Q: What does r²SCAN give for orthorhombic Ag2K3NaTe3 (space group Amm2) (remark: doubtful: the cell and its end members may not have kept one structure)?
A: The energy of mixing from KNaTe and KAgTe in the P-62m structure is 3.828 meV/atom.